Simulation summary

| crystal | space group | system | method | calculated energy band gap [eV] | expt. |
|---|---|---|---|---|---|
| Ag1 Al1 Mg2 Te4 | I-42m, tetragonal | - | DFT-r2SCAN | 2.30 | - |
| Ba1 O3 Se1 | P2_1/m, monoclinic | - | optB86b-vdW | 3.80 | - |
| YGaO3 | R-3 | - | DFT-HSE06 | 5.74 | - |
| Hf1 N2 W1 | P-6m2, hexagonal | - | DFT-r2SCAN | 0.00 | - |
| Ba5 In2 O2 | C2/m, monoclinic | - | DFT-HSE06 | 0.00 | - |
| Cu32 Ga15 Pd1 Sc16 | Im-3m, cubic | - | DFT-r2SCAN | 0.00 | - |
| Mg6SeS5 | C2/m | start: r²SCAN | GW (G₀W₀@r2SCAN) | 4.53 | - |
| α-PbO | - | - | DFT-HSE06 | 1.87 | band gap = 1.92 eV (α-PbO litharge, tetragonal) |